According to r²SCAN, an extra Rh atom in amorphous Si2N2O (charge +2, mean over cells' lowest sites) (remark: this method missed its lab check; a learned potential made the glass; the guest binds to a flaw of the glass in some cells) has a nearest-neighbor distance of Rh of 2.08 Å.